Q: What does r²SCAN+rVV10 give for H-terminated Si(110) (one H per top Si atom) with 6.4 H per nm² additionally adsorbed (1.25 nm^2 surface supercell) (remark: a rebuilt layer, which a real surface needn't reach; from a provisional projection)?
A: The mean ICOHP of the intact back bonds to Si before the modification (lifted surface Si bonded to 3 H of the added atoms) is -5.58 eV and the mean ICOHP of the intact back bonds to Si after the modification (lifted surface Si bonded to 3 H of the added atoms) is -5.54 eV.